Relaxed structures from a DFT study of a Si vacancy near the interface of SiO2 on Si0.75Ge0.25(001) strained to Si

They can include metastable forms and reference structures, such as a clean host or a free molecule. Learned potentials proposed many of the starting structures, and made any amorphous part.

A periodic cell (Ge20H6O69Si112, charge -3, net moment 1 μB), relaxed in HSE06:
207
Lattice="10.8886 0 0 0 10.8886 0 0.5327 0.1803 30.2467" pbc="T T T"
O 2.824 8.195 0.176
O 8.325 2.713 0.281
Si 1.671 7.102 0.646
Si 4.42 4.129 0.681
Si 3.943 9.314 0.679
Si 1.298 1.284 0.752
Si 7.254 1.568 0.811
Si 7.47 7.386 0.811
Si 9.161 9.114 0.789
Si 9.437 3.781 0.886
Si 2.828 5.422 1.892
Si 2.826 0.031 2.013
Si 8.326 5.528 2.017
Si 0.105 8.203 2.007
Si 5.591 8.204 1.986
Si 5.685 2.769 2.094
Si 8.297 10.852 2.135
Si 0.048 2.605 2.211
Si 4.211 6.783 3.307
Si 4.216 1.401 3.367
Si 1.507 4.07 3.355
Si 7.003 4.151 3.441
Si 9.707 6.808 3.421
Si 1.475 9.549 3.388
Si 6.859 9.553 3.451
Si 9.614 1.284 3.561
Si 2.873 8.173 4.7
Si 2.879 2.76 4.75
Si 8.315 2.761 4.826
Ge 0.151 5.41 4.81
Ge 5.541 5.452 4.789
Si 8.301 8.187 4.753
Ge 5.512 10.914 4.838
Ge 0.126 10.821 4.88
Ge 1.523 1.399 6.196
Ge 6.946 1.404 6.231
Si 4.191 4.079 6.198
Si 9.655 4.071 6.233
Ge 1.53 6.848 6.19
Ge 6.947 6.841 6.196
Si 4.163 9.491 6.189
Si 9.615 9.48 6.232
Si 11.002 2.722 7.602
Si 5.562 2.769 7.589
Si 2.882 5.46 7.584
Si 8.345 5.485 7.592
Si 10.946 8.124 7.601
Si 5.594 8.236 7.591
Si 8.267 10.834 7.608
Si 2.841 10.86 7.574
Si 9.641 1.328 8.947
Si 4.216 1.358 8.894
Si 1.487 4.103 8.919
Si 6.952 4.123 8.928
Si 4.249 6.832 8.94
Si 1.438 9.515 8.917
Si 9.424 7.025 9.027
Si 7.138 9.316 9.019
Ge 10.909 5.498 10.241
Ge 5.614 10.819 10.233
Si 2.891 2.748 10.281
Si 8.3 2.742 10.288
Si 2.849 8.199 10.27
Ge 5.687 5.548 10.379
Ge 10.889 10.748 10.385
Ge 7.319 7.146 11.433
Si 9.318 9.171 11.4
Ge 1.515 1.342 11.627
Si 4.255 4.097 11.648
Ge 6.913 1.371 11.699
Si 9.641 4.088 11.694
Ge 1.481 6.808 11.671
Si 4.195 9.551 11.67
Si 5.634 8.179 12.895
Si 10.857 8.166 12.925
Si 8.292 10.725 12.897
Si 11.041 2.713 12.998
Si 2.92 5.431 13.025
Si 8.281 5.498 13.007
Si 5.537 2.778 13.119
Si 2.858 10.898 13.094
Si 9.609 1.256 14.177
Si 4.29 6.907 14.296
Si 1.399 9.419 14.256
Si 1.555 4.054 14.354
Si 6.995 4.144 14.424
Si 9.644 6.796 14.427
Si 6.871 9.523 14.357
Si 4.179 1.416 14.518
Si 10.893 10.742 15.535
Si 8.369 2.634 15.612
Si 2.806 8.151 15.638
Si 8.255 8.206 15.738
Ge 11.089 5.419 15.751
Ge 5.764 5.729 15.775
Si 3.013 2.972 15.895
Ge 5.587 10.909 15.853
O 1.047 0.828 16.349
Si 10.059 3.617 16.891
Si 4.202 4.604 17.021
Si 3.961 9.599 17.044
Si 9.393 9.742 17.017
Si 7.309 1.161 17.086
Si 1.818 6.565 17.06
Si 0.79 2.023 17.397
O 2.298 2.628 17.4
Ge 6.925 7.173 17.449
O 3.029 5.604 17.619
O 8.372 10.903 17.615
H 3.046 10.506 17.793
O 5.018 3.984 18.305
H 9.623 3.976 18.257
O 6.823 2.023 18.405
O 1.101 7.198 18.396
O 9.986 8.961 18.356
Si 5.338 8.557 18.568
O 11.197 1.317 18.785
Si 6.319 3.411 19.047
Si 10.628 7.676 19.096
O 7.539 4.481 19.16
O 9.585 6.426 19.188
Si 7.997 6.043 19.338
O 5.928 9.844 19.451
O 4.759 7.548 19.76
Si 10.901 1.283 20.348
O 5.825 3.109 20.555
O 11.044 8.163 20.596
O 9.315 1.216 20.736
Si 5.628 10.415 20.925
O 0.674 10.808 20.948
O 4.632 0.794 21.003
O 0.638 2.621 20.977
O 7.752 6.336 20.953
O 3.243 2.976 21.241
Si 4.711 2.354 21.42
Si 4.577 7.69 21.353
Si 10.912 9.452 21.544
O 7.019 10.914 21.567
O 1.594 4.979 21.669
O 3.059 7.277 21.733
Si 8.578 0.258 21.818
Si 1.783 3.359 21.819
O 4.926 9.22 21.78
O 9.331 9.717 21.807
O 5.542 6.715 22.206
Si 7.035 6.135 22.383
Si 2.338 6.099 22.561
O 6.98 4.58 22.864
O 5.213 2.546 22.955
O 0.748 9.179 22.958
O 8.735 0.919 23.281
O 1.564 2.846 23.334
O 3.471 5.277 23.373
O 7.745 6.967 23.59
O 1.341 6.733 23.657
Si 6.199 3.509 23.798
H 2.005 3.283 24.066
Si 0.664 8.11 24.155
O 10.032 7.788 24.517
O 7.208 2.565 24.632
Si 8.092 1.214 24.719
O 5.328 4.337 24.886
Si 3.928 5.127 24.9
Si 8.593 7.244 24.937
O 7.183 10.828 25.181
O 1.391 8.701 25.451
O 2.744 4.24 25.572
O 4.086 6.577 25.572
O 9.326 1.48 25.727
O 8.749 5.851 25.761
O 7.944 8.391 25.89
O 5.436 8.846 25.988
H 2.859 10.631 26.137
Si 6.879 9.58 26.181
O 0.766 2.709 26.41
Si 4.544 7.669 26.676
Si 2.142 9.464 26.662
Si 10.156 2.254 26.872
Si 2.038 3.59 26.877
O 9.359 3.633 27.202
Si 8.983 5.215 27.236
O 3.223 8.395 27.267
O 3.134 2.648 27.585
O 5.311 4.164 27.667
O 6.919 10.207 27.674
O 1.62 4.794 27.848
O 5.392 6.842 27.786
O 1.061 9.964 27.751
O 10.197 6.042 27.938
O 5.364 1.459 28.008
O 7.605 5.391 28.047
O 10.333 1.186 28.075
Si 4.58 2.844 28.284
Si 6.029 5.458 28.36
Si 6.153 0.249 28.769
Si 0.578 5.544 28.834
Si 11.025 10.786 28.807
O 9.936 9.774 29.444
O 1.39 6.736 29.546
H 7.727 7.334 29.618
O 5.11 10.202 29.569
O 7.224 0.961 29.726
O 4.423 3.162 29.853
O 10.886 4.469 29.868
O 1.012 0.398 30.048
O 5.784 5.371 29.953
H 2.392 2.432 30.053

A periodic cell (Ge20H6O69Si112), relaxed in HSE06:
207
Lattice="10.8886 0 0 0 10.8886 0 0.5327 0.1803 30.2467" pbc="T T T"
O 2.825 8.198 0.175
O 8.327 2.72 0.273
Si 4.415 4.132 0.643
Si 1.667 7.103 0.607
Si 3.946 9.32 0.644
Si 1.29 1.279 0.717
Si 7.254 1.571 0.774
Si 7.469 7.389 0.794
Si 9.158 9.117 0.77
Si 9.444 3.788 0.852
Si 2.825 5.426 1.857
Si 2.83 0.038 1.978
Si 8.33 5.529 1.991
Si 0.107 8.203 1.981
Si 5.588 8.212 1.96
Si 5.684 2.773 2.056
Si 8.295 10.862 2.111
Si 0.056 2.615 2.178
Si 4.212 1.414 3.327
Si 1.514 4.072 3.32
Si 4.204 6.786 3.266
Si 1.485 9.555 3.349
Si 7.002 4.149 3.401
Si 9.713 6.808 3.391
Si 6.854 9.564 3.421
Si 9.619 1.297 3.523
Si 2.88 2.767 4.723
Ge 5.523 5.438 4.73
Si 2.879 8.179 4.668
Si 8.302 8.194 4.708
Ge 5.501 0.042 4.8
Si 8.318 2.77 4.792
Ge 0.16 5.405 4.772
Ge 0.143 10.841 4.823
Ge 1.554 6.826 6.146
Ge 6.931 6.828 6.112
Ge 1.523 1.403 6.165
Ge 6.92 1.433 6.186
Si 4.192 4.085 6.169
Si 9.68 4.061 6.197
Si 4.151 9.519 6.155
Si 9.631 9.501 6.155
Si 8.305 5.46 7.508
Si 5.57 8.2 7.512
Si 10.984 8.159 7.51
Si 8.3 10.878 7.518
Si 11.01 2.712 7.592
Si 5.554 2.786 7.579
Si 2.896 5.457 7.575
Si 2.827 10.871 7.563
Si 9.466 6.992 8.843
Si 7.106 9.368 8.843
Si 9.614 1.333 8.933
Si 4.218 1.356 8.868
Si 1.486 4.107 8.896
Si 6.974 4.129 8.915
Si 4.25 6.862 8.928
Si 1.436 9.494 8.9
Ge 10.889 5.524 10.238
Ge 5.635 10.806 10.235
Si 2.887 2.741 10.288
Si 8.295 2.747 10.293
Ge 5.77 5.636 10.329
Si 2.846 8.203 10.275
Ge 10.796 10.663 10.327
Ge 1.453 1.29 11.635
Ge 6.892 1.394 11.696
Si 4.3 4.148 11.656
Si 9.643 4.092 11.686
Ge 1.488 6.797 11.667
Ge 7.325 7.182 11.742
Si 9.245 9.119 11.699
Si 4.183 9.565 11.665
Si 11.03 2.714 13
Si 2.92 5.431 13.036
Si 10.887 8.064 13.029
Si 5.586 8.272 13.005
Si 8.178 10.769 13.003
Si 5.531 2.792 13.135
Si 8.363 5.467 13.108
Si 2.848 10.899 13.101
Si 9.615 1.261 14.197
Si 4.286 6.88 14.336
Si 1.403 9.428 14.279
Si 1.556 4.043 14.361
Si 4.162 1.429 14.53
Si 6.972 4.147 14.466
Si 6.827 9.556 14.492
Si 9.663 6.768 14.557
Si 8.365 2.63 15.631
Si 10.891 10.744 15.561
Si 2.8 8.144 15.657
Ge 11.112 5.367 15.816
Ge 5.771 5.739 15.826
Si 8.244 8.207 15.807
Si 3.007 2.978 15.915
Ge 5.524 10.947 15.936
O 1.062 0.852 16.313
Si 10.058 3.577 16.935
Si 7.29 1.177 17.124
Si 4.206 4.597 17.058
Si 1.824 6.558 17.099
Si 3.911 9.6 17.09
Si 9.398 9.753 17.061
Si 0.8 1.992 17.431
O 2.297 2.627 17.406
Ge 6.917 7.181 17.507
O 3.045 5.611 17.639
O 8.359 10.914 17.603
H 2.954 10.481 17.811
O 5.029 3.969 18.313
H 9.586 3.961 18.277
O 6.842 2.042 18.43
O 1.094 7.221 18.392
O 9.994 8.977 18.378
Si 5.31 8.569 18.608
O 11.212 1.24 18.779
Si 6.326 3.421 19.092
Si 10.633 7.69 19.135
O 7.545 4.496 19.152
O 9.587 6.44 19.177
Si 8.011 6.044 19.383
O 5.9 9.869 19.44
O 4.744 7.549 19.769
Si 10.925 1.266 20.362
O 5.834 3.123 20.584
O 11.056 8.171 20.618
O 9.337 1.207 20.728
O 0.667 2.633 20.909
Si 5.632 10.428 20.94
O 4.643 0.809 21.009
O 7.759 6.341 20.972
O 0.703 10.805 20.974
O 3.254 2.991 21.237
Si 4.569 7.693 21.376
Si 4.711 2.364 21.451
O 7.04 10.909 21.537
O 1.597 4.989 21.649
Si 10.931 9.457 21.586
O 3.051 7.286 21.74
Si 8.592 0.263 21.826
Si 1.784 3.37 21.8
O 4.934 9.223 21.776
O 9.35 9.723 21.824
O 5.542 6.711 22.2
Si 7.032 6.135 22.409
Si 2.336 6.096 22.566
O 6.983 4.579 22.87
O 5.215 2.55 22.979
O 0.766 9.171 22.99
O 8.73 0.944 23.274
O 1.532 2.838 23.3
O 3.476 5.272 23.362
O 7.739 6.979 23.597
O 1.341 6.719 23.667
Si 6.204 3.515 23.821
H 1.971 3.253 24.047
Si 0.668 8.091 24.18
O 10.033 7.773 24.523
Si 8.09 1.217 24.722
O 7.211 2.571 24.653
O 5.333 4.355 24.896
Si 3.924 5.129 24.895
Si 8.592 7.241 24.945
O 7.183 10.823 25.163
O 1.386 8.671 25.484
O 2.744 4.227 25.555
O 4.064 6.578 25.573
O 9.323 1.463 25.736
O 8.729 5.84 25.76
O 7.949 8.388 25.899
O 5.437 8.844 25.967
H 2.843 10.634 26.127
Si 6.879 9.576 26.16
O 0.761 2.704 26.4
Si 4.543 7.673 26.664
Si 2.148 9.461 26.667
Si 10.155 2.25 26.867
Si 2.034 3.585 26.855
O 9.359 3.627 27.213
Si 8.975 5.206 27.228
O 3.241 8.41 27.283
O 3.124 2.646 27.582
O 5.304 4.168 27.666
O 6.918 10.206 27.658
O 1.623 4.793 27.831
O 5.399 6.849 27.776
O 1.077 9.96 27.775
O 10.187 6.042 27.932
O 5.365 1.467 28.002
O 10.341 1.192 28.087
O 7.608 5.383 28.064
Si 4.571 2.846 28.265
Si 6.028 5.465 28.34
Si 6.156 0.252 28.736
Si 0.579 5.548 28.799
Si 11.02 10.781 28.797
O 9.923 9.768 29.438
O 1.387 6.744 29.524
H 7.723 7.327 29.607
O 5.116 10.21 29.558
O 7.226 0.951 29.713
O 4.41 3.157 29.846
O 10.907 4.486 29.866
O 5.776 5.383 29.945
H 2.379 2.411 30.003
O 0.972 0.371 30.085

A periodic cell (Ge40H12O138Si225, charge +2), relaxed in HSE06:
415
Lattice="10.8886 10.8886 0 -10.8886 10.8886 0 0.5327 0.1803 30.2467" pbc="T T T"
O -8.062 8.192 0.182
O 2.821 8.193 0.18
O -2.558 2.713 0.279
O -2.555 13.594 0.279
Si 1.664 7.096 0.606
Si -6.943 9.316 0.644
Si 3.943 9.315 0.636
Si -6.473 15.011 0.634
Si 4.421 15.016 0.635
Si 1.669 17.985 0.603
Si -9.603 12.156 0.714
Si 1.287 12.154 0.714
Si -1.732 19.996 0.747
Si -3.425 7.373 0.798
Si -1.733 9.11 0.768
Si -3.633 12.449 0.773
Si 7.256 12.453 0.767
Si -1.436 14.662 0.847
Si -3.424 18.261 0.773
Si -1.439 3.78 0.853
Si 2.827 5.417 1.856
Si 5.588 8.196 1.943
Si 2.834 16.312 1.858
Si -2.558 5.517 2.001
Si -5.3 8.207 1.965
Si 0.101 8.195 1.983
Si -8.062 10.92 1.982
Si 2.825 10.914 1.982
Si -2.565 16.404 1.978
Si 0.103 19.092 1.967
Si -2.593 10.852 2.116
Si 8.305 10.85 2.095
Si -5.208 13.651 2.055
Si 5.686 13.655 2.055
Si 0.065 2.608 2.183
Si 0.062 13.492 2.183
Si 1.516 4.068 3.322
Si -6.681 6.779 3.273
Si 4.208 6.779 3.259
Si -9.413 9.546 3.346
Si -6.675 12.293 3.328
Si 4.209 12.298 3.313
Si 1.521 14.952 3.309
Si -3.891 4.139 3.409
Si -1.18 6.803 3.396
Si 1.476 9.548 3.353
Si -4.029 9.552 3.425
Si 6.86 9.551 3.391
Si -3.891 15.034 3.396
Si -1.181 17.692 3.363
Si -1.267 12.178 3.528
Si 9.623 12.168 3.516
Si -8.012 8.183 4.668
Si -2.586 8.185 4.722
Si 2.87 8.157 4.663
Si -8.008 13.646 4.72
Si 2.881 13.646 4.718
Ge -5.359 16.33 4.736
Ge 0.148 16.296 4.74
Ge 5.545 16.342 4.747
Si -2.587 19.074 4.688
Si -2.56 2.752 4.787
Ge 0.156 5.401 4.77
Ge 0.124 10.816 4.84
Ge -5.382 10.919 4.796
Ge 5.51 10.91 4.765
Si -2.587 13.647 4.789
Ge 0.138 21.715 4.835
Ge 1.544 6.824 6.148
Si 4.148 9.525 6.118
Ge 1.517 12.281 6.146
Si 4.199 14.97 6.146
Ge -3.941 17.735 6.116
Ge 1.547 17.688 6.121
Si -1.215 4.052 6.191
Ge -3.94 6.838 6.155
Si -6.732 9.506 6.153
Si -1.274 9.477 6.194
Ge -9.366 12.28 6.16
Ge -3.959 12.3 6.191
Ge 6.903 12.301 6.161
Si -1.198 14.947 6.165
Si -6.692 14.969 6.16
Si -1.277 20.359 6.16
Si -2.575 5.425 7.524
Si -5.342 8.198 7.533
Si 0.115 8.151 7.533
Si 5.526 8.169 7.507
Si -8.046 10.875 7.547
Si -2.592 10.881 7.55
Si 2.839 10.864 7.534
Si 8.34 10.9 7.528
Si -2.62 16.304 7.504
Si 0.127 19.074 7.52
Si 0.136 2.717 7.575
Si 2.886 5.438 7.557
Si 0.121 13.609 7.563
Si -5.345 13.654 7.56
Si 5.554 13.658 7.554
Si 2.887 16.334 7.551
Si 6.742 9.729 8.733
Si -1.07 17.508 8.741
Si 4.168 12.286 8.839
Si 1.525 4.065 8.902
Si -1.236 6.791 8.88
Si 4.21 6.843 8.925
Si -3.967 9.532 8.896
Si 1.475 9.508 8.886
Si -6.702 12.272 8.875
Si -1.254 12.256 8.917
Si 9.634 12.257 8.937
Si 1.535 14.939 8.868
Si -3.929 14.968 8.911
Si 6.958 14.974 8.901
Si 4.212 17.724 8.914
Si 1.479 20.391 8.904
Si -2.593 8.157 10.219
Ge 0.122 5.408 10.268
Si 2.842 8.203 10.281
Ge -5.357 10.913 10.268
Ge 0.109 10.86 10.29
Ge 5.503 10.948 10.324
Si -7.998 13.625 10.271
Si -2.586 13.627 10.299
Si 2.883 13.622 10.293
Si 8.294 13.637 10.301
Ge 0.15 16.27 10.326
Ge 5.581 16.33 10.289
Ge -5.173 16.464 10.287
Si 2.853 19.08 10.285
Ge -0.027 21.607 10.299
Si 9.35 9.215 11.614
Si -1.29 9.472 11.634
Ge -3.642 17.98 11.639
Si -1.231 4.069 11.695
Ge -3.911 6.831 11.696
Ge 1.513 6.792 11.682
Si -6.722 9.569 11.674
Si 4.146 9.564 11.69
Ge -9.404 12.202 11.658
Ge 1.529 12.25 11.681
Ge -3.998 12.304 11.712
Ge 6.901 12.323 11.736
Si -1.24 14.937 11.714
Si -6.606 15.011 11.668
Si 4.226 14.959 11.688
Ge 1.53 17.688 11.709
Si 0.142 2.702 13.02
Si 2.936 5.429 13.049
Si 0.045 8.114 13.006
Si -5.34 8.234 12.99
Si 5.607 8.275 12.968
Si -2.657 10.816 12.981
Si 8.193 10.762 12.974
Si -0.002 18.965 13.01
Si -2.555 5.428 13.089
Si -8.042 10.893 13.118
Si 2.856 10.909 13.145
Si 0.155 13.601 13.052
Si 2.925 16.304 13.085
Si -2.516 16.369 13.078
Si -5.351 13.693 13.152
Si 5.521 13.681 13.18
Si 9.616 12.137 14.201
Si -1.276 12.172 14.24
Si 4.31 6.876 14.327
Si 1.425 9.433 14.313
Si 1.401 20.32 14.289
Si 1.566 4.039 14.372
Si -4.012 9.524 14.411
Si 1.555 14.934 14.411
Si 4.271 17.772 14.371
Si -1.251 6.806 14.482
Si 6.855 9.543 14.466
Si -6.719 12.316 14.535
Si 6.978 15.024 14.495
Si -3.915 15.06 14.468
Si -1.232 17.673 14.541
Si 4.17 12.313 14.571
Si 10.89 10.744 15.579
Si 0.016 10.758 15.587
Si 8.372 13.503 15.644
Si 2.837 8.151 15.659
Si -2.51 13.557 15.657
Si 2.792 19.04 15.682
Ge 0.204 5.399 15.764
Ge -5.106 5.75 15.847
Ge 5.782 5.76 15.839
Si -2.632 8.218 15.797
Si 8.249 8.21 15.814
Ge 0.216 16.279 15.83
Si 3.013 2.969 15.929
Ge -5.32 10.918 15.872
Ge 5.554 10.928 15.933
Si 3.013 13.864 15.961
O 1.055 0.887 16.286
O 1.07 11.787 16.3
Si -0.819 3.604 16.917
Si -0.823 14.495 16.973
Si 4.201 4.606 17.061
Si 1.811 6.57 17.073
Si -6.94 9.617 17.068
Si 3.94 9.598 17.099
Si -1.486 9.767 17.073
Si 9.406 9.752 17.086
Si -3.605 12.072 17.109
Si 7.301 12.058 17.14
Si 4.213 15.498 17.084
Si 1.817 17.464 17.123
Si 0.799 2.008 17.431
O 2.305 2.623 17.419
O 2.304 13.521 17.45
Ge -3.949 7.19 17.514
Ge 6.928 7.188 17.526
Si 0.802 12.895 17.453
O 3.016 5.605 17.613
O -2.527 10.933 17.593
O 8.367 10.909 17.625
O 3.038 16.508 17.641
H -7.874 10.55 17.753
H 2.977 10.51 17.77
H -1.309 3.997 18.249
O -5.869 14.887 18.322
H -1.284 14.876 18.317
O 5.032 14.876 18.339
O 1.085 7.248 18.355
O -0.919 8.978 18.388
O -4.091 12.933 18.399
O 6.83 12.936 18.422
O 1.096 18.112 18.422
O -0.897 19.852 18.391
Si -5.566 8.579 18.608
Si 5.32 8.574 18.634
O 0.297 1.242 18.759
O 0.305 12.112 18.772
Si -0.254 7.697 19.136
Si -4.576 14.311 19.092
Si 6.331 14.313 19.108
O -3.349 15.377 19.144
O -3.335 4.496 19.152
O -1.287 6.436 19.178
O -1.3 17.319 19.188
Si -0.258 18.572 19.164
Si -2.86 6.04 19.396
O -4.981 9.879 19.435
Si -2.874 16.919 19.397
O 5.907 9.877 19.455
O 4.753 7.546 19.78
O -6.146 7.554 19.752
Si 0.029 1.267 20.353
Si 0.042 12.153 20.365
O 0.187 8.177 20.61
O -5.059 14.003 20.581
O 5.849 14.003 20.596
O 0.156 19.058 20.643
O -1.543 12.098 20.739
O 9.333 12.101 20.729
O 0.674 2.635 20.879
Si -5.247 10.425 20.944
O 0.686 13.527 20.878
O -3.112 6.336 20.98
Si 5.632 10.432 20.96
O -10.189 10.804 20.954
O 0.716 10.807 20.973
O -6.241 11.69 21.014
O 4.641 11.7 21.02
O -3.134 17.219 20.978
O -7.634 13.873 21.241
O 3.266 13.894 21.239
Si -6.317 7.686 21.365
Si 4.57 7.69 21.391
O -3.836 10.903 21.535
Si -6.179 13.245 21.458
Si 4.715 13.255 21.464
O 1.598 4.988 21.64
Si 0.059 9.459 21.589
O 7.041 10.914 21.551
O 1.596 15.884 21.643
Si 0.044 20.357 21.599
O 3.051 7.281 21.742
O 3.052 18.174 21.727
Si 1.78 3.368 21.791
O -5.939 9.211 21.769
O 4.934 9.222 21.785
O -1.524 9.722 21.823
O 9.353 9.738 21.842
Si -2.287 11.147 21.833
Si 8.592 11.164 21.837
Si 1.788 14.265 21.79
O -5.346 6.69 22.171
O 5.544 6.708 22.21
Si -3.857 6.127 22.412
Si -3.857 17.016 22.421
Si 2.334 6.09 22.566
Si 2.335 16.991 22.562
O -3.899 4.571 22.874
O -3.906 15.459 22.874
O 0.784 9.166 22.989
O -5.67 13.43 22.981
O 5.216 13.438 22.991
O 0.777 20.081 22.998
O 1.508 2.834 23.285
O -2.156 11.824 23.283
O 8.727 11.855 23.28
O 1.52 13.725 23.283
O 3.474 5.263 23.36
O 3.473 16.168 23.361
O -3.175 6.978 23.607
O -3.148 17.86 23.604
O 1.341 6.711 23.668
O 1.343 17.621 23.659
Si -4.684 14.396 23.827
Si 6.206 14.405 23.832
H 1.95 3.237 24.036
H 1.963 14.127 24.034
Si 0.664 8.084 24.176
Si 0.671 18.991 24.181
O -0.867 7.771 24.491
O -0.856 18.673 24.513
Si -2.799 12.099 24.729
Si 8.086 12.108 24.731
O -3.676 13.455 24.66
O 7.205 13.463 24.675
Si 3.922 5.122 24.893
Si -2.299 7.24 24.942
O -5.557 15.238 24.899
O 5.334 15.256 24.898
Si 3.919 16.018 24.894
Si -2.289 18.13 24.947
O -3.708 10.818 25.17
O 7.183 10.819 25.164
O 1.362 8.655 25.496
O 2.746 15.103 25.549
O 1.382 19.559 25.495
O 2.743 4.22 25.555
O 4.062 6.572 25.571
O 4.05 17.463 25.584
O -1.569 12.344 25.747
O 9.317 12.344 25.749
O -2.149 5.84 25.758
O -2.14 16.73 25.762
O -2.932 8.385 25.906
O 7.952 8.383 25.904
O -5.448 8.833 25.966
O 5.438 8.837 25.967
H -8.042 10.637 26.118
H 2.824 10.626 26.113
Si -4.008 9.568 26.161
Si 6.879 9.57 26.157
O 0.759 2.698 26.398
O 0.761 13.582 26.399
Si -6.348 7.671 26.666
Si 4.54 7.668 26.659
Si -8.734 9.466 26.665
Si 2.138 9.452 26.663
Si 2.032 14.467 26.847
Si -0.736 2.249 26.869
Si 2.032 3.577 26.851
Si -0.734 13.133 26.87
O -1.527 3.627 27.22
Si -1.913 5.205 27.225
O -1.524 14.513 27.222
Si -1.913 16.091 27.229
O -7.643 8.418 27.29
O 3.238 8.406 27.279
O -7.771 13.524 27.584
O 3.117 13.533 27.589
O -3.973 10.194 27.664
O 6.914 10.199 27.659
O -5.592 15.05 27.668
O 5.302 15.055 27.669
O 1.621 4.783 27.835
O -5.496 6.848 27.784
O 5.389 6.844 27.78
O 1.08 9.954 27.787
O 1.617 15.679 27.82
O 1.093 20.861 27.784
O -0.704 6.039 27.942
O -5.522 12.35 28.006
O 5.363 12.355 28.002
O -0.712 16.926 27.956
O -3.281 5.386 28.061
O -0.547 12.079 28.097
O 10.343 12.087 28.099
O -3.286 16.267 28.057
Si -6.323 13.727 28.261
Si 4.567 13.733 28.262
Si -4.866 16.348 28.333
Si 6.028 16.353 28.335
Si -4.734 11.133 28.734
Si 6.152 11.137 28.729
Si 0.579 5.541 28.797
Si 0.128 10.775 28.797
Si 11.02 10.782 28.793
Si 0.581 16.427 28.796
O -0.97 9.76 29.442
O 9.921 9.757 29.422
O 1.389 6.736 29.528
O 1.393 17.618 29.529
H -3.17 7.306 29.614
O -5.775 10.211 29.567
O 5.11 10.214 29.56
H -3.171 18.196 29.589
O -3.665 11.83 29.721
O 7.22 11.835 29.716
O -6.486 14.036 29.847
O 4.408 14.041 29.848
O 0.025 4.485 29.879
O 0.036 15.361 29.875
O -5.111 16.263 29.944
O 5.783 16.267 29.946
H 2.376 2.391 29.993
H 2.383 13.284 30.002
O -9.941 11.247 30.109
O 0.957 11.247 30.101
